Calculated properties

At the r2SCAN+SOC level, tetragonal InSn3Se4(110) (P4/mmm, tetragonal) (14.8 Å thick film) (remark: doubtful: it includes the strain energy of another functional's geometry) shows a surface energy of 0.21 J/m².

According to DFT-PBEsol, the (001) surface of V10Mo (C2/m) (5.6 Å film) has a work function of 3.76 eV.

According to DFT-PBEsol, W substituting for Sc in tetragonal ScZrN2 (P4/mmm, tetragonal) (10% W-doped) has a density of states within about 0.4 eV of the Fermi level of 0.255 states/eV per atom.

According to DFT-PBEsol, the (110) face of cotunnite (PbCl2) (Pnma, orthorhombic) (5.4 Å thick film) has a surface energy of 0.19 J/m².

At the HISS+SOC level, tetragonal Ba2SeTe(110) (P4/mmm, tetragonal) (10.1 Å thick film) shows an ionization potential of 4.80 eV.

According to MACE-MPA-0 (machine-learned potential), a neutral Mg vacancy in trigonal MgCd2HgTe4 (P3m1, trigonal) (relative to the pure elements, supercell of 32 atoms) has a formation energy of 2.37 eV.

According to DFT-PBEsol, Al substituting for Si (5-fold site) in tetragonal Ca2Pd4SnSi3 (P-4m2, tetragonal) (substituted fraction x = 1/12) has a substitution energy of 0.30 eV.

At the hybrid DFT (HSE06) level, a neutral Sc vacancy (next to 1 As, 2 Se and 3 Te) in monoclinic Sc6As2Te3Se (C2/m, monoclinic) (supercell of 36 atoms) shows a density of states within about 0.4 eV of the Fermi level of 0.367 states/eV per atom.

According to GFN1-xTB (tight binding), a neutral Ge-on-C antisite (site 1 of 4) in trigonal Ge7SiC4 (P3m1, trigonal) (supercell of 36 atoms) has a density of states within about 0.4 eV of the Fermi level of 0.177 states/eV per atom.

According to DFT (r2SCAN), Al2AsSb (R-3m) has a density of states within about 0.2 eV of the Fermi level of 0.344 states/eV per atom, a mean Fermi velocity of 8.541 10⁵ m/s, a shear modulus (Hill average) of 37.80 GPa, a Young's modulus (Hill average) of 97.46 GPa, a Poisson's ratio (Hill average) of 0.289 and a longitudinal speed of sound in a polycrystal of 5.042 km/s.

According to DFT-PBEsol, monoclinic LaMoO4 (C2/c, monoclinic) has a bulk modulus of 140 GPa.

At the DFT (LDA) level, Si substituting for Cd in zincblende CdS (F-43m, cubic) (substituted fraction x = 1/16) (remark: doubtful: it includes the strain energy of another functional's geometry) shows a substitution energy of 2.09 eV.

According to HSEsol, a sheet of RhSb3S8 (R-3m) (2 layers) has a density of states within about 0.2 eV of the Fermi level of 0.367 states/eV per atom.

According to DFT (r2SCAN), monoclinic SrCa5Ga4P8 (C2, monoclinic) has a hole mass (harmonic mean over directions) of 0.332 m_e and an energy of mixing from Sr3Ga2P4 and Ca3Ga2P4 in the C2/c structure of 16.69 meV/atom.

According to DFT-PBEsol, tetragonal SrLa3Mg2 (P4/mmm, tetragonal) has a density of states within about 0.4 eV of the Fermi level of 1.202 states/eV per atom.

According to DFT-PBEsol, tetragonal VCo4Al5 (P4/mmm, tetragonal) has a lowest optical phonon at the zone centre (negative if imaginary) of 104.6 cm⁻¹.

According to hybrid DFT (HSE06), Rb substituting for Cs in tetragonal Cs2HgF4 (I4/mmm, tetragonal) (10% Rb-doped) has a lattice constant a of 4.685 Å, a lattice constant c of 14.50 Å, a mean distance from the doped site to its 9 nearest neighbours of 3.141 Å and a change in volume per atom of -0.616 %.

At the DFT (r2SCAN) level, the (100) surface of IrCu3 (P4/nmm) (8.0 Å film) shows a mean distance to the nearest neighbour of 2.483 Å, a distance between the film's outermost nuclei of 7.176 Å and a shortest distance between two atoms of 2.425 Å.

At the HSE06+D3(BJ) level, Sn substituting for Pt in 1T-PtSe2 (P-3m1) (1 in 9) (remark: doubtful: it includes the strain energy of another functional's geometry) shows a substitution energy of 0.40 eV.

According to DFT-PBEsol, tetragonal NiPd2Zn3 (P4/mmm, tetragonal) has a volume of 13.0 Å³ per atom.

According to LAK, Ta substituting for Y in tetragonal YRuSn3 (I4mm, tetragonal) (substituted fraction x = 1/5) has a density of states within about 0.4 eV of the Fermi level of 0.432 states/eV per atom.

At the DFT-PBEsol level, monoclinic In3GaPAs3(010) (Cm, monoclinic) (10.5 Å thick film) shows an ionization potential of 4.98 eV.

At the DFT-PBEsol level, tetragonal YScAg4 (P4/mmm, tetragonal) shows a density of states within about 0.2 eV of the Fermi level of 0.431 states/eV per atom, a shear modulus (Hill average) of 40.45 GPa, a Young's modulus (Hill average) of 106.4 GPa, an elastic constant C11 of 120.0 GPa, an elastic constant C12 of 88.44 GPa and an elastic constant C13 of 71.76 GPa.

At the DFT (r2SCAN) level, a neutral In-on-Sr antisite in hexagonal SrIn2N2 (P6_3/mmc, hexagonal) (relative to the pure elements, supercell of 40 atoms) (remark: doubtful) shows a formation energy of 3.24 eV.